Computed values

| Compound | Case | Method | Remark | Result |
|---|---|---|---|---|
| non-crystalline InGaZnO4 | O atom (bonded to 3 In; 3.30 Å from the defect) at interstitial H (charge -1; as a hydroxyl; nearest metals Zn at 2.4 Å, Zn at 2.5 Å, Zn at 2.6 Å, In at 2.6 Å and Ga at 2.8 Å) | r²SCAN | not checked against measurements; a learned potential made the glass; it may ionize in a larger cell; metals trap two of the electrons, and in HSE06 such forms are almost never as stable as charge +1; without the cell's charged background, about 0.2 eV higher per unit of positive charge; with the core hole its sign may differ | initial-state O 1s binding-energy shift (relative to its element's mean in the defect-free film) -0.91 eV; initial-state O 1s binding-energy shift (relative to the same atom without the defect) -0.03 eV |
| CH3-functionalized a-SiO2 with 4.1 Si-CH3 sites per nm² | C atom (in a molecule with no bond to the surface; bonded to 2 H, C and Si) of intact adsorbed (3-aminopropyl)triethoxysilane, coverage 0.69 × 10¹⁴ cm⁻² | HSE06 ΔSCF on r2SCAN+rVV10 geometries | its lab check passed, but had no case like this; one small patch, and a learned potential made the glass | core-level C 1s binding energy (from the vacuum level of the adsorbate-free surface, calibrated to one measured line) 288.86 eV |